Calculated properties

At the DFT-r2SCAN level, LaMgPd6 (space group P4/mmm) shows a K0 of 127 GPa. At the DFT-r2SCAN level, Ba2PdSi3 (space group Fmmm) shows a K0 of 62 GPa.